{"compound": "WMoS4", "space_group": "P-6m2", "system": "+1.5% biaxial strain in the (0001) plane, other dimensions held", "method": "DFT (LDA)", "remark": "doubtful: it includes the strain energy of another functional's geometry", "energy relative to the unstrained structure [meV atom⁻¹]": 15.12}
{"compound": "B2 cesium chloride", "method": "SevenNet-l3i5 (machine-learned potential)", "total energy with respect to the NaCl-type structure [meV atom⁻¹]": 50.33}
{"compound": "HfZrN2", "space_group": "R-3m", "method": "PET-OMAD-S (machine-learned potential)", "V/N [Å3/atom]": 12}
{"compound": "TaWCo6", "space_group": "P-6m2", "method": "SevenNet-l3i5 (machine-learned potential)", "V/N [Å3/atom]": 12}
{"compound": "LaNdH6", "space_group": "R-3m", "system": "-3% uniaxial strain along [11-20], other dimensions held", "method": "DFT-PBE", "remark": "doubtful", "N(E) within ~0.2 eV of EF [states/eV per atom]": 0.163, "spin polarization ratio near the Fermi energy [%]": 85.94}
{"compound": "ScBi2FeO6", "space_group": "R3", "system": "+2.4% uniaxial strain along [0001]", "method": "DFT-PBEsol", "highest spin moment of any atom [Bohr magnetons]": 3.939, "energy relative to the unstrained structure [meV atom⁻¹]": 2.337, "uniaxial stress (tension positive) [GPa]": 2.699}
{"compound": "hexagonal gallium nitride", "system": "on the lattice of AlN", "method": "AM05", "theoretical bandgap energy [eV]": 2.4, "observed": "unstrained GaN (P63mc): band gap = 3.4 eV (bulk)"}
{"compound": "CsCl-type rubidium chloride", "system": "-1% biaxial strain in the (110) plane", "method": "DFT-PBEsol", "static dielectric constant κ": 7, "observed": "unstrained RbCl (Fm-3m): static permittivity = 4.91 (single crystal, 298 K)"}
{"compound": "L10 AgAu", "system": "-1% uniaxial strain along [100]", "method": "DFT-PBEsol", "N(E) within ~0.2 eV of EF [states/eV per atom]": 0.274, "Fermi velocity averaged over the Fermi surface [10⁵ m/s]": 12.53, "energy relative to the unstrained structure [meV atom⁻¹]": 0.202, "uniaxial stress (tension positive) [GPa]": -0.722}
{"compound": "Y4SbO4Cl", "space_group": "C2/m", "method": "SevenNet-l3i5 (machine-learned potential)", "Voigt–Reuss–Hill shear modulus [GPa]": 24.13, "VRH Young's modulus [GPa]": 65.00}
{"compound": "BaBiO2Cl", "space_group": "Cmcm", "system": "+2% biaxial strain in the (001) plane", "method": "DFT (LDA)", "lowest optical-branch frequency at the BZ center (negative for an imaginary mode) [cm⁻¹]": 73.91}
{"compound": "SnGe2", "space_group": "Pnnm", "method": "DFT (r2SCAN)", "remark": "doubtful: it includes the strain energy of another functional's geometry", "ΔHf [eV atom⁻¹]": 0.4}
{"compound": "Ti2NbMoC4", "space_group": "P2/m", "system": "on the lattice of Ti2HfMoC4", "method": "DFT (r2SCAN)", "average nearest-neighbour interatomic distance [angstrom]": 2.194, "⟨dNN⟩ (Nb site, 6-fold coordination) [angstrom]": 2.223}
{"compound": "MoRu2Co", "space_group": "P4/mmm", "system": "on the lattice of NbRu2Co", "method": "MACE-MPA-0 (machine-learned potential)", "Voigt–Reuss–Hill shear modulus [GPa]": 128.7, "VRH Young's modulus [GPa]": 326.5, "C11 [GPa]": 362.2, "C12 [GPa]": 166.4, "C13 [GPa]": 172.1, "C33 [GPa]": 371.0}
{"compound": "Ag2In4Sn", "space_group": "I4mm", "system": "+0.8% biaxial strain in the (100) plane", "method": "SevenNet-0 (machine-learned potential)", "energy relative to the unstrained structure [meV atom⁻¹]": 0.068, "⟨σ∥⟩ (tension positive) [GPa]": 0.061}
{"compound": "Bi2O2S (bismuth oxysulfide)", "space_group": "I4/mmm", "system": "on the lattice of Bi2O2Se", "method": "DFT-PBEsol", "average nearest-neighbour interatomic distance [angstrom]": 2.511, "⟨dNN⟩ (S site, 20-fold coordination) [angstrom]": 3.518}
{"compound": "Ca2NBr", "space_group": "R-3m", "method": "DFT (LDA)", "theoretical lowest direct band-gap energy E_dir [eV]": 2.374}
{"compound": "Cs2NaYCl6", "space_group": "Fm-3m", "system": "at 0.5 GPa", "method": "DFT (r2SCAN)", "remark": "doubtful", "mh* (harmonic average over directions) [m0]": 1.780}
{"compound": "TaMoN2", "space_group": "Imm2", "system": "+1.2% uniaxial strain along [010]", "method": "DFT-PBEsol", "distance from Ta to its farthest first-shell neighbor [angstrom]": 2.212, "mean transverse strain ε_trans [%]": -0.299}
{"compound": "W3MoSe6Te2", "space_group": "P3m1", "system": "-0.75% biaxial strain in the (0001) plane", "method": "HSE06@PBE", "theoretical lowest direct band-gap energy E_dir [eV]": 1.852}
{"compound": "HfTiGe2", "space_group": "Pmmn", "method": "DFT (r2SCAN)", "N(E) within ~0.4 eV of EF [states/eV per atom]": 0.434}
{"compound": "RuFeSe4", "space_group": "P2/m", "method": "DFT (LDA)", "K0 [GPa]": 152}
{"compound": "WMoS2Te2", "space_group": "P3m1", "system": "+0.75% biaxial strain in the (0001) plane", "method": "DFT (LDA)", "remark": "doubtful: the gap is so narrow that the bands may be crossed or inverted", "theoretical bandgap energy [eV]": 0.0}
{"compound": "NbW6", "space_group": "Fmmm", "system": "-3% uniaxial strain along [100]", "method": "LAK", "remark": "doubtful: the k-mesh, or the interpolation on it, may be too coarse", "N(E) within ~0.2 eV of EF [states/eV per atom]": 0.363}